Calculated properties

Task: estimate the AM05 result for the (110) surface plane of monoclinic CaZnP in No. 12 (film thickness 7.4 Å).
Answer: E_vac − E_VBM 3.23 eV

Task: estimate the HSE06 result for a neutral vacant As site in monoclinic SrAsH in No. 11 (48-atom supercell, elemental reference states) (remark: doubtful: it includes the strain energy of another functional's geometry).
Answer: formation enthalpy 2.31 eV

Q: What does r2SCAN give for orthorhombic Sc₂Hf₂BiAs in No. 74?
A: The average distance from As to its 9 nearest neighbors is 2.941 Å.

Q: What does r2SCAN give for a neutral Ti vacancy (next to 4 Cu and 8 Ti) in Ti3Cu in P4/mmm (32-atom cell)?
A: The mean outward displacement of first-shell atoms from the defect site is 0.002 Å and the displacement d_max of the most displaced host atom is 0.100 Å.

Task: estimate the DD-PBE0 result for a neutral vacant O site (site 4 of 5) in monoclinic ordered Y₃Ta₀.₅Nb₀.₅O₇ in No. 12 (44 atoms/cell).
Answer: calculated max. energy gap near EF 2.385 eV, calculated ε(lowest unoccupied) − ε(highest occupied) 1.954 eV, cell spin magnetic moment 2 μB and largest local spin magnetic moment μ_spin 0.523 μB

Task: estimate the vdW-DF2 result for orthorhombic MoCu₂Ru₂Ni₃ in No. 25.
Answer: mean atomic volume 13.7 Å³/atom

Task: estimate the r2SCAN+SOC result for Si-site As in tetragonal LaCu₂GeSi in No. 107 (1 out of 5).
Answer: electronic density of states near the Fermi level (within about 0.4 eV) 0.237 states/eV per atom

Q: What does PBEsol give for a neutral vacant Te site in rhombohedral NiTeS₂ in No. 166 (28-atom supercell, elemental reference states)?
A: The formation enthalpy is -0.21 eV.